{"compound": "Be1 Cd1 O4 Zn2", "space_group": "I-42m", "method": "WC", "remark": "doubtful: it includes the strain energy of another functional's geometry", "ΔEf [eV/atom]": -1.6}
{"compound": "Ir3 Ru1 Sr8", "space_group": "Pm-3m", "method": "DFT (LDA)", "remark": "doubtful: it includes the strain energy of another functional's geometry", "ΔEf [eV/atom]": 0.1}
{"compound": "Ba1 Mg1 Na2", "space_group": "Fm-3m", "method": "DFT-r2SCAN", "ΔEf [eV/atom]": 0.1}
{"compound": "Hf1 Si2", "space_group": "P6222", "method": "rMS-RPBEl", "ΔEf [eV/atom]": -0.5}
{"compound": "Fe1 Ni1 Si2", "space_group": "P4/mmm", "method": "SCAN", "remark": "doubtful: it includes the strain energy of another functional's geometry", "ΔEf [eV/atom]": -0.4}
{"compound": "Ag2 Cs1 K1 Te2", "space_group": "P-3m1", "method": "MS-PBEl", "ΔEf [eV/atom]": -0.7}
{"compound": "MgGeSb2", "space_group": "I-42d", "method": "DFT-PBEsol", "ΔEf [eV/atom]": 0.0}
{"compound": "Ag1 Br3 I3 Sr1", "space_group": "P1", "method": "DFT-HSE06", "ΔEf [eV/atom]": -0.9}
{"compound": "Mg4ZnS5", "space_group": "I-4m2", "method": "DFT-r2SCAN", "ΔEf [eV/atom]": -1.5}
{"compound": "Mg1 O2 Sr1", "space_group": "P4/mmm", "method": "MS-B86bl", "ΔEf [eV/atom]": -2.3}
{"compound": "Sr2Cu2Zn", "space_group": "Immm", "method": "DFT-HSE06", "remark": "doubtful: it includes the strain energy of another functional's geometry", "ΔEf [eV/atom]": -0.1}
{"compound": "Ir1 Si2 Ta1", "space_group": "Pmc21", "method": "MS2", "ΔEf [eV/atom]": -0.2}
{"compound": "Al3 As5 B2", "space_group": "R3m", "method": "DFT-PBEsol", "ΔEf [eV/atom]": 0.0}
{"compound": "Al1 Ca2 Pd3", "space_group": "R-3m", "method": "AM05", "remark": "doubtful: it includes the strain energy of another functional's geometry", "ΔEf [eV/atom]": -0.8}
{"compound": "C1 Hf1 N2 Ti2", "space_group": "Imm2", "method": "DFT-r2SCAN", "ΔEf [eV/atom]": -1.7}
{"compound": "C3 Ta1 Ti2 W3", "space_group": "P3m1", "method": "PET-OMat-S (machine-learned potential)", "ΔEf [eV/atom]": -0.4}
{"compound": "In5As3O3", "space_group": "Pmm2", "method": "SOGGA", "ΔEf [eV/atom]": -0.6}
{"compound": "Cd1 Mg1 O7 Zn5", "space_group": "Cm", "method": "r2SCAN+rVV10", "ΔEf [eV/atom]": -1.8}
{"compound": "Ba1 F6 W1", "space_group": "P312", "method": "r2SCAN+SOC", "ΔEf [eV/atom]": -3.1}
{"compound": "Be2 Ca1 P2", "space_group": "P-3m1", "method": "DFT (LDA)", "ΔEf [eV/atom]": -0.8}
{"compound": "Cl6 In2 La1 Rb1", "space_group": "R3", "method": "DFT-HSE06", "ΔEf [eV/atom]": -1.8}
{"compound": "Cd3 Mg1 S3 Se1", "space_group": "R3m", "method": "DFT (LDA)", "ΔEf [eV/atom]": -0.8}
{"compound": "Ca1 Ni1 O2", "space_group": "Cmcm", "method": "DFT (LDA)", "remark": "doubtful: it includes the strain energy of another functional's geometry", "ΔEf [eV/atom]": -2.2}
{"compound": "CuSnO3", "space_group": "Pnma", "method": "DFT (LDA)", "remark": "doubtful: it includes the strain energy of another functional's geometry", "ΔEf [eV/atom]": -1.3}